Simulation summary

## ordered Mg0.75Cd0.25Te in P-43m, Ag_i, atomically ordered alloy
G0W0@r2SCAN + r2SCAN+rVV10 relaxation energies results
remark: a lower state may be missing; the guest may have taken a host atom's site; spin-orbit coupling matters here, and is left out; less sure for a partly filled d or f shell; the host's gap may be too narrow; not converged with the cell's size; not checked against measurements
(-/+) transition level above the valence band: 2.78 eV

## alpha-quartz SiO2, (Ga_Si–As_Si) defect complex, lowest-energy configuration for each charge state
r2SCAN results
remark: the pair may not be bound; its two charges lie on unlike sites or axes; not checked against measurements
(2-/0) transition level above the valence band: 4.52 eV
rate of change with pressure of ET − EV for the (0/-2) level: 60 meV/GPa
pressure coefficient of EC − ε(0/-2): 33 meV/GPa

## InAl7N8 in Cm, Re on Al's site, an ordered alloy, on the 4b site with 4 N neighbours at a mean 1.90 Å
r2SCAN with HSE06 band edges results
remark: spin-orbit coupling matters here, and is left out; less sure for a partly filled d or f shell; the host's gap may be too narrow
(+/2+) double donor level above the valence band: 2.33 eV
(+/2+) double donor level below the conduction band: 2.20 eV
(0/+) donor level above the valence band: 3.22 eV
(0/+) donor level below the conduction band: 1.31 eV
(-/0) acceptor level above the valence band: 3.99 eV
(-/0) acceptor level below the conduction band: 0.54 eV

## an extra La atom in amorphous GeO2, mean over cells' lowest sites
DD-PBE0 on r2SCAN geometries results
remark: not checked against measurements; a learned potential made the glass; charge or spin leaves the guest in some cells
(0/+) donor level above the valence band: 6.34 eV

## Zn2SnO4 in P4122, Na_Zn, substitutional site 4a, coordination number 6 with O ligands, mean bond length at the site 2.12 Å
DD-RSH-CAM results
remark: the host's gap may be too wide; this method missed its lab check
(-/0) acceptor level above the valence band: 1.84 eV
(-/0) acceptor level below the conduction band: 2.93 eV

## zinc-blende ZnS in F-43m, Fe_i
HSE06 results
remark: a lower state may be missing; less sure for a partly filled d or f shell; the host's gap may be too narrow; this method missed its lab check
(+/2+) double donor level above the valence band: 1.48 eV
(+/2+) double donor level below the conduction band: 1.90 eV
(0/+) donor level above the valence band: 3.26 eV
(0/+) donor level below the conduction band: 0.11 eV

## rhombohedral LaAlO3, Cu_Al, spin state with total moment 0 μB for defect charge +2 and 1 μB for defect charge +1
r2SCAN results
remark: the spin is unsure; one charge would lose its carrier to a band; this method missed its lab check
(+/2+) double donor level above the valence band: -0.01 eV
(+/2+) double donor level below the conduction band: 4.40 eV

## alpha-CaF2, Ga_Ca
HSE06 results
remark: a charge may not be stable; the host's gap may be too narrow; this method missed its lab check
(3-/-) transition level above the valence band: 9.37 eV
(3-/-) transition level below the conduction band: 0.07 eV
(4-/3-) transition level above the valence band: 9.40 eV
(4-/3-) transition level below the conduction band: 0.05 eV

## Mo interstitial in a-SrTiO3, average of the lowest-energy sites of the cells
HSE06 on r2SCAN geometries results
remark: not checked against measurements; a learned potential made the glass
(5+/6+) transition level above the valence band: 1.62 eV
(4+/5+) transition level above the valence band: 2.28 eV
(3+/4+) transition level above the valence band: 2.87 eV

## yttrium aluminum garnet (Y3Al5O12), Cd_Al, substitutional site 16a, coordination number 6 with O ligands, mean bond length at the site 1.92 Å
HSE06 results
remark: a lower state may be missing; the host's gap may be too narrow; not checked against measurements
(0/+) donor level above the valence band: 0.82 eV
(0/+) donor level below the conduction band: 5.47 eV
(-/0) acceptor level above the valence band: 1.12 eV
(-/0) acceptor level below the conduction band: 5.17 eV

## rock-salt PbSe in Fm-3m, Ru_Pb
DD-RSH-CAM results
remark: spin-orbit coupling matters here, and is left out; less sure for a partly filled d or f shell; this method missed its lab check
(0/+) donor level above the valence band: 0.27 eV
(0/+) donor level below the conduction band: 0.26 eV

## ordered Ga0.5Al0.5Sb in P-4m2, N_i, atomically ordered alloy
r2SCAN+rVV10 with HSE06 band edges results
remark: a lower state may be missing; spin-orbit coupling matters here, and is left out
(-/0) acceptor level above the valence band: 0.63 eV
(-/0) acceptor level below the conduction band: 0.46 eV